Simulation summary

Crystal; Symmetry; System; Method; Remark; Result
NaRuO3; C2/m; -; r2SCAN meta-GGA; -; DOS near EF (about ±0.4 eV) 0.467 states/eV per atom
Al7CuPt4; R3m; -; GGA-PBEsol; -; DOS near EF (about ±0.4 eV) 0.389 states/eV per atom
TiTe; P4/nmm; neutral Ti vacancy, 32-atom cell; r2SCAN+D3(BJ)-ATM; -; DOS near EF (about ±0.4 eV) 0.542 states/eV per atom
Ta7YSe4; Amm2; middle pair; r2SCAN+D3(BJ); -; DOS near EF (about ±0.4 eV) 0.552 states/eV per atom
SnLa4SbSe2; P2/m; point defect V_La (q = 0) (next to 1 Sb, 3 Se and 2 Sn), 32-atom cell; DFT-LDA; -; DOS near EF (about ±0.4 eV) 0.386 states/eV per atom
Ga4Ca; P-1; -; HSE06 hybrid DFT; -; DOS near EF (about ±0.4 eV) 0.166 states/eV per atom
Co4Ir3; R3m; point defect Ru_Co (site 3 of 4), 25% Ru; DFT-LDA; -; "DOS near EF (about ±0.4 eV) 1.272 states/eV per atom; spin polarization near the Fermi level -15.16 %; cell spin magnetic moment 4.12 Bohr magnetons; largest local spin magnetic moment μ_spin 1.448 Bohr magnetons"
Rh3Y2Si; P6_3/mmc; point defect Rh_Y (q = 0), 36-atom cell; SOGGA; -; DOS near EF (about ±0.4 eV) 0.591 states/eV per atom
BiCu7O12; Im-3; -; r2SCAN+SOC; -; DOS near EF (about ±0.4 eV) 0.376 states/eV per atom
La7Bi3N2; I4/mmm; -; N12; -; DOS near EF (about ±0.4 eV) 1.068 states/eV per atom
V2Se3; Cm; point defect Mn_V (site 2 of 3), 1 in 12; GGA-PBEsol; doubtful: the moment doesn't fit the electron count, so bands are partly filled on this k-mesh; "DOS near EF (about ±0.4 eV) 0.675 states/eV per atom; spin polarization near the Fermi level 14.97 %; cell spin magnetic moment 9.085 Bohr magnetons; largest local spin magnetic moment μ_spin 3.884 Bohr magnetons"
cobalt distannide (CoSn2); I4/mcm; point defect Mn_Co, 1 in 8; GGA-PBEsol; -; "DOS near EF (about ±0.4 eV) 0.554 states/eV per atom; spin polarization near the Fermi level -4.52 %; cell spin magnetic moment 1.828 Bohr magnetons; largest local spin magnetic moment μ_spin 2.439 Bohr magnetons"
TiZrHf2N2; Amm2; point defect Hf_Zr (q = 0), 24-atom cell; HSE06 hybrid DFT; -; DOS near EF (about ±0.4 eV) 0.342 states/eV per atom
IrAg2CuAl4; P3m1; -; r2SCAN meta-GGA; -; DOS near EF (about ±0.4 eV) 0.234 states/eV per atom
Y6As2PS3; P-1; -; r2SCAN-L; -; DOS near EF (about ±0.4 eV) 0.328 states/eV per atom
Ga2Ag3Sc2; C2/m; -; r2SCAN-L; -; DOS near EF (about ±0.4 eV) 0.543 states/eV per atom
GaCu2AuTe4; I-42m; point defect Cd_Ga, 1 in 4; TM; -; DOS near EF (about ±0.4 eV) 0.563 states/eV per atom
CaSb3; C2/m; point defect Sb_i (q = 0), 32-atom cell; HSE06 hybrid DFT; -; DOS near EF (about ±0.4 eV) 0.217 states/eV per atom
ScYSb2; P-3m1; point defect V_Sc (q = 0), 36-atom cell; DFT-LDA; -; DOS near EF (about ±0.4 eV) 0.365 states/eV per atom
YPt9Ga2; P4/mmm; neutral H interstitial, 24-atom cell; r2SCAN+SOC; -; DOS near EF (about ±0.4 eV) 0.497 states/eV per atom
Ga2ZnSc3; P4/mmm; -; r2SCAN meta-GGA; -; DOS near EF (about ±0.4 eV) 0.519 states/eV per atom
ZrHfCGe; P-6m2; point defect V_Zr (q = 0), 32-atom cell; HSE03; -; DOS near EF (about ±0.4 eV) 0.266 states/eV per atom
Al3Ru6Nb2Ti; I4/mmm; point defect V_Ru (q = 0) (next to 4 Al, 2 Nb and 2 Ti), 24-atom cell; HSE03; -; DOS near EF (about ±0.4 eV) 0.230 states/eV per atom
PtCo3; Fmmm; -; GGA-PBEsol; -; "DOS near EF (about ±0.4 eV) 1.145 states/eV per atom; spin polarization near the Fermi level -54.76 %; polycrystalline shear modulus in the Voigt-Reuss-Hill approximation 108.6 GPa; aggregate Young's modulus Y (VRH) 283.7 GPa; largest local spin magnetic moment μ_spin 1.729 Bohr magnetons; Hill-averaged Poisson ratio 0.306"